| Formula | Symmetry | Case | Theory | Result |
|---|---|---|---|---|
| Cs$_2$Ag$_2$TiS$_4$ | P4$_2$/mcm | - | r2SCAN+rVV10 | ab-plane hole mass 0.51 m_e; c-axis hole effective mass 2.9 m_e |
| CdWSbO$_6$ | P4$_2$nm | - | r2SCAN+U | volume per atom 12.2 Å³ per atom |
| CrMn2SnN | P4/mmm | 119Sn Mössbauer spectrum | r²SCAN | δ(Sn) relative to CaSnO$_3$ or SnO$_2$ 1.75 mm/s; quadrupolar splitting for Sn 0.07 mm/s; main component V$_{zz}$ of the EFG tensor at Sn -0.81 ×10²¹ V/m²; η$_Q$(Sn) 0.00 |
| CrNi$_4$Pt$_7$ | P-1 | - | r²SCAN | magnetisation μ$_{0M}$ 0.14 T; spin polarization of the density of states at the Fermi level -56 % |
| Ca$_2$AuGa$_4$Al$_3$ | P-4m2 | - | r²SCAN | position of the reflectivity dip 620 nm; reflectance at the local minimum of the reflection spectrum 55 % |
| YHfCu$_{10}$ | Pmmm | - | r²SCAN | NN Cu–Cu separation 2.40 Å; nearest-neighbour bond length d(Hf–Cu) 2.76 Å; nearest-neighbour bond length d(Y–Cu) 2.86 Å |
| Tl$_6$MnI$_8$ | P-31m | - | r2SCAN+U+rVV10 | Tl 6s orbital occupancy per atom 1.9; band center ε_6s − E$_{VBM}$ of occupied Tl states -4.06 eV; Tl 6p orbital occupancy per atom 1.0; Mn 3d orbital occupancy per atom 5.3; band center ε_3d − E$_{VBM}$ of occupied Mn states -3.89 eV; I 5p orbital occupancy per atom 5.3 |
| Rb$_4$Ge$_3$B$_6$O$_{17}$ | Cc | - | r²SCAN | electron effective mass m* 0.59 m_e |